Ir [Fm-3m], cleavage through a sheet of Bi on Ir sites in the (111) plane, 3.91 Bi per nm² or 1 per 4 primitive cells of the plane, neutral cell, cut between atomic planes 2.22 Å apart / DFT (r2SCAN) / rigid separation energy in the large-separation limit 3.762 J/m^2
MoSi2 [I4/mmm], (001) cleavage through a layer of substitutional Ni on Mo sites, C11b structure with 2.44 Ni atoms per nm² (equivalently 1 per 4 2D primitive cells), neutral cell, separation between planes 1.33 Å apart, both cleavage faces terminated by Si / DFT (r2SCAN) / rigid decohesion energy at an opening of 0.25 Å 0.372 J/m^2 / rigid decohesion energy at an opening of 0.45 Å 0.956 J/m^2 / rigid decohesion energy at an opening of 0.54 Å 1.243 J/m^2 / rigid decohesion energy at an opening of 0.65 Å 1.592 J/m^2 / rigid decohesion energy at an opening of 0.9 Å 2.326 J/m^2 / rigid decohesion energy at an opening of 1.4 Å 3.366 J/m^2